1. MnPtSe4 (space group C2/m, No. 12): MS2 (remark: doubtful: it includes the strain energy of another functional's geometry) E_f -0.45 eV atom⁻¹